| crystal | system | functional | remark | log k (base 10, s⁻¹) referenced to the adsorbed state, T = 800 °C | log k (base 10, s⁻¹) referenced to the adsorbed state, T = 1000 °C |
|---|---|---|---|---|---|
| clean Si(001)-2×1, strained by +1.5% in its plane | reaction GeH4(g) → GeH3* + H* (dissociative adsorption) at the two atoms of one dimer (bare Si and bare Si), 2.44 nm² cell | transition-state theory on rev-vdW-DF2//r2SCAN+rVV10 | r2SCAN+rVV10 missed its lab check on barriers | 10.8 | 11.0 |